Simulation summary

crystal & space group & system & method & result \\
\hline
Rb$_2$Ge$_4$O$_7$ & #164 & - & r²SCAN & volume 17.2 Å³ per atom \\
Gd$_2$W$_4$O$_{15}$ & #2 & - & r²SCAN & shear modulus 22.7 GPa; Young's modulus 60.8 GPa; Poisson ratio 0.34; density 6.86 g/cm³; hydrostatic bulk modulus 57.8 GPa; universal anisotropy index 1.5 \\
RuIrGa$_2$ & #123 & - & r²SCAN & permittivity at 633 nm (ε1) 5.2; permittivity at 633 nm (ε2) 9.5 \\
La$_6$Sn$_2$SbTe$_3$ & #12 & Mössbauer hyperfine parameters of 121Sb & r2SCAN+rVV10 & isomer shift against InSb (Sb) 1.17 mm/s; quadrupole coupling (Sb) -1.00 mm/s; field gradient Vzz (Sb) 2.29 ×10²¹ V/m²; field gradient's asymmetry (Sb) 0.66 \\